Simulation summary

Formula, Symmetry, System, Functional, Remark, Result
TiIrCu, "Cmcm, no. 63", on the lattice of ZrIrCu, r²SCAN+D3(BJ)-ATM, -, "near-Fermi-level density of states (DOS, window half-width ≈ 0.2 eV) 0.736 states/eV per atom"
La₃YBi₄, "Cmmm, no. 65", +6.75% shear strain between [100] and [001], BEEF-vdW, -, "near-Fermi-level density of states (DOS, window half-width ≈ 0.2 eV) 0.129 states/eV per atom; strain energy 26.16 meV atom⁻¹; τ 3.443 GPa"
Y₄Se₃S, "Pm3̄m, no. 221", -, revTPSS, "doubtful: the k-mesh, or the interpolation on it, may be too coarse", "near-Fermi-level density of states (DOS, window half-width ≈ 0.2 eV) 0.451 states/eV per atom"
MgRhCuGa, "F4̄3m, no. 216", on the lattice of MgRhPdGa, r²SCAN, -, "near-Fermi-level density of states (DOS, window half-width ≈ 0.2 eV) 0.432 states/eV per atom; mean Fermi velocity ⟨vF⟩ 7.468 10⁵ m/s; direction-averaged Drude plasma frequency 7.087 eV; orientationally averaged ρλ figure of merit 8.213 10⁻¹⁶ Ω m²"
MgSc₂B₆, "P6/mmm, no. 191", -, GGA-PBEsol, -, "near-Fermi-level density of states (DOS, window half-width ≈ 0.2 eV) 0.239 states/eV per atom; arithmetic mean of the Voigt and Reuss shear moduli 179.6 GPa; Young's modulus (Voigt–Reuss–Hill average) 406.4 GPa; C11 487.4 GPa; C12 60.76 GPa; C13 51.35 GPa"
YTiIr₂, "P4/mmm, no. 123", -, GGA-PBEsol, -, "near-Fermi-level density of states (DOS, window half-width ≈ 0.2 eV) 0.804 states/eV per atom; mean Fermi velocity ⟨vF⟩ 3.193 10⁵ m/s; arithmetic mean of the Voigt and Reuss shear moduli 73.08 GPa; Young's modulus (Voigt–Reuss–Hill average) 193.4 GPa; C11 295.0 GPa; C12 99.15 GPa"
TaNi₂P₂, "P3̄m1, no. 164", -, WC, -, "near-Fermi-level density of states (DOS, window half-width ≈ 0.2 eV) 0.547 states/eV per atom"
LuAl, Pm-3m, -1.6% uniaxial strain along [001], optB86b-vdW, -, "near-Fermi-level density of states (DOS, window half-width ≈ 0.2 eV) 0.410 states/eV per atom; mean Fermi velocity ⟨vF⟩ 6.358 10⁵ m/s; strain energy 0.470 meV atom⁻¹; uniaxial stress (tension positive) -0.580 GPa"
MoZn₃, "Pmm2, no. 25", -, r²SCAN, -, "near-Fermi-level density of states (DOS, window half-width ≈ 0.2 eV) 0.342 states/eV per atom; mean Fermi velocity ⟨vF⟩ 4.383 10⁵ m/s; direction-averaged Drude plasma frequency 3.792 eV; orientationally averaged ρλ figure of merit 17.95 10⁻¹⁶ Ω m²"
Au₂GeSe₃, "Imm2, no. 44", -, LDA, -, "near-Fermi-level density of states (DOS, window half-width ≈ 0.2 eV) 0.279 states/eV per atom"
Mg₂AsH, "R3̄m, no. 166", -, HSE, -, "near-Fermi-level density of states (DOS, window half-width ≈ 0.2 eV) 0.025 states/eV per atom"
ScSb, P63/mmc, at 1 GPa, HSEsol, -, "near-Fermi-level density of states (DOS, window half-width ≈ 0.2 eV) 0.153 states/eV per atom; mean Fermi velocity ⟨vF⟩ 5.871 10⁵ m/s"